formula  space group  theory  calculated band gap [eV]
PtIr2Cu3  P-6m2  rSCAN  0.00
KNa2TlBr2Cl2  P2/m  HSE06  4.55